DFT results

an isolated pair of neutral Ne and Y atoms (lowest electronic state found, relative to the separate atoms) was studied in scalar-relativistic MP2 (remark: not checked against measurements; less sure, as one determinant describes the pair poorly), where its interaction energy (0.9 Å apart) equals 103.8 eV and its interaction energy (1 Å apart) equals 68.40 eV.